First-principles data

With TM, we obtain for V2Re (P-3m1) a density of states within about 0.2 eV of the Fermi energy of 0.636 states/eV per atom and a mean Fermi speed of 4.804 10⁵ m/s.
Calculations on Ni3Sn4 (C2/m) (+3.6% shear strain between [010] and [100]) with WC yield a density of states within about 0.2 eV of the Fermi energy of 0.422 states/eV per atom.
Calculations on La2AlTe (Cmcm) (on the lattice of La2InTe) with BEEF-vdW yield a density of states within about 0.2 eV of the Fermi energy of 0.911 states/eV per atom.
With DFT (PBEsol), we obtain for Cu2HgO3 (R-3m) a formation enthalpy of -0.4 eV atom⁻¹.